First-principles data

At the PBEsol on r²SCAN+rVV10 geometries level, perovskite SrTiO3 with 1 Zn for Ti and 1 O vacancy in 4 formula units (lowest arrangement found, stress-free, space group Cm, pseudocubic axes a ≤ b ≤ c) (remark: this method missed its lab check; its symmetry isn't settled) shows an aa component of the electronic dielectric tensor of 5.45, a high-frequency dielectric constant along b of 5.30 and a high-frequency relative permittivity parallel to the c axis of 5.17.
At the scalar-relativistic LDA level, an isolated pair of neutral Fe and Bi atoms (lowest electronic state found, head-on collision, by centre-of-mass energy) (remark: not checked against measurements) shows a classical turning point at 300 eV of 0.900 angstrom, a classical turning point at 1000 eV of 0.663 angstrom and a classical turning point at 3000 eV of 0.4838 angstrom.
According to PBEsol, orthorhombic Pbcn HfO₂ (pinned to the (101) surface mesh of the polar phase at +2% biaxial strain, own lowest-energy film orientation) (remark: not checked against measurements) has a film energy relative to the polar orthorhombic phase (Pca2_1) film of 49.4 meV per formula unit.
At the TASK level, V_O near the a-HfO₂/a-InGa₃Zn₂O₈ interface (2.0 Å from interface 1 in a-HfO₂, coordinated by 3 Hf and 1 Zn) (remark: one site in one model; one charge is only metastable; a charge may be bound only by the small cell; the same calculation in HSE06 missed its lab check) shows a (+1/0) charge transition level above the VBM of amorphous InGa₃Zn₂O₈ of 3.37 eV.
According to r²SCAN + T-matrix and Boltzmann transport, N on O's site in wurtzite BeO in P63mc (neutral, 1 unpaired electron, 1e20 defects/cm³, averaged over directions) (remark: this method missed its lab check; leaves out scattering by the defect's spin or reorientation) has a κL reduction at 300 K of 42 % and an increase in thermal resistivity at 300 K of 2.0 m K/kW.
According to BEEF-vdW on rev-vdW-DF2 geometries, an ordered monolayer of the sulfonic acid C12H26O3S (R-SO3H → RSO3* + H*, R = dodecyl, H* on a surface anion) on bare m-ZrO₂(-111) surface (molecules packed at 4.51 per nm², 2 to a cell) (remark: this kind of calculation missed its lab check; such changes were mostly too negative) has a work function change upon coating (vacuum level shift, no band bending) of -0.31 eV.
At the r²SCAN ΔSCF on HSE06 geometries level, an O atom (bonded to 2 Si at 1.62 to 1.64 Å with an angle of 141°; 3.0 Å into the amorphous SiO2 from the Si/SiO2 interface at the channel's lower face) in a stack of La-incorporated HfO₂/SiO₂ on Si(001) (remark: atoms' shifts narrowly missed their lab check; one small model of the interface) shows an O 1s core-level shift relative to the mean binding energy inside the amorphous SiO₂ on the channel's top face of -0.05 eV.
According to r²SCAN, an isolated [010] nanowire with a diameter of 1 nm, made of orthorhombic NiSi in Pnma (wire stoichiometry Ni₁₁Si₁₁, 22-atom 1D unit cell, axial current, 300 K, resolved by projection on spheres around the atoms) (remark: another spin state competes) has a ballistic conductance projected onto the under-coordinated atoms, normalised to the total of 74.0 %.
At the rev-vdW-DF2 level, the Si-terminated C49-TiSi₂(021) slab (cell edges a < c < b) with adsorbed Ti(CH₂) shows a q_ads (Bader) of -0.15 e, a work function change upon adsorption at one adsorbate per 1.36 nm² of -0.58 eV and a maximum harmonic vibrational wavenumber of the adsorbate of 2866 cm⁻¹.
According to r²SCAN+rVV10//rev-vdW-DF2, the reaction BHN(C(CH3)(NCH3))(CH3)* → BN(C(CH3)(NCH3))(CH3)* + H* on Rh(111) (remark: not checked against measurements; the slab's lower magnetic state isn't used) has a reaction energy E_rxn, non-interacting separate adsorbates of -0.42 eV.
According to r²SCAN+rVV10, antipolar orthorhombic (Pbca) Hf0.5Zr0.5O2 with La on 6.25% of the cation sites and compensating vacancies on 1.56% of the O sites (clamped to the polar phase's (111) plane at +3% biaxial strain, in its own lowest orientation, one quasi-random Hf15Zr15La2O63 cell) (remark: not checked against measurements) has a pseudocubic short-axis length of 5.136 angstrom, a second-longest pseudocubic lattice parameter of 5.148 angstrom and a longest pseudocubic lattice constant of 5.322 angstrom.
At the r²SCAN+rVV10 level, the reaction Si-C + H2O → Si-OH + H-C of one molecule with one Si-C bond in non-crystalline silicon oxycarbide containing 9 atom % C but no H (simulation cell Si₄₂C₁₀O₆₄) (Si–C 1.89 Å, one bond taken as typical, target Si linked to 3 O and 1 C, outgoing C linked to 4 Si at 107°/114°/117° to the bond) (remark: the glass is a bond-switching model) shows a ZPVE contribution to the reactant-complex energy (w.r.t. the infinitely separated molecule and glass) of 0.11 eV, a zero-point correction to ETS, with the free gas and the empty glass as reference of -0.01 eV and a ΔE_ZPE for the reaction (starting from the free gas and the empty glass) of 0.15 eV.